Calculated properties

| formula | space group | system | method | remark | result |
|---|---|---|---|---|---|
| CoPdCu₂N | P4/mmm | - | DFT (r2SCAN) | doubtful: the run may have ended in a false, metastable or unconverged electronic or spin state | density of states N(E) averaged over approximately EF ± 0.2 eV 0.337 states/eV per atom; spin polarization near EF -61.48 %; maximum site-projected spin moment 1.646 μ_B |
| TiPd | P4/nmm | - | r²SCAN+SOC | - | density of states N(E) averaged over approximately EF ± 0.2 eV 0.914 states/eV per atom |
| SnCd3STe3 | Pm | on the lattice of SnGe3STe3 | N12 | - | density of states N(E) averaged over approximately EF ± 0.2 eV 0.194 states/eV per atom |
| Hf₃S | R-3c | - | r²SCAN+rVV10 | - | density of states N(E) averaged over approximately EF ± 0.2 eV 0.618 states/eV per atom |
| YAg₂Al | P6₃/mmc | at the lattice parameters of YPd₂Al | rMS-RPBEl | - | density of states N(E) averaged over approximately EF ± 0.2 eV 0.547 states/eV per atom |
| HfTi₂ | P-62m | - | DFT-PBEsol | - | density of states N(E) averaged over approximately EF ± 0.2 eV 0.928 states/eV per atom |
| Ti6Si2C | P4/mmm | - | DFT (r2SCAN) | - | density of states N(E) averaged over approximately EF ± 0.2 eV 0.949 states/eV per atom |
| TaAlSi | P3212 | - | rSCAN | - | density of states N(E) averaged over approximately EF ± 0.2 eV 0.408 states/eV per atom |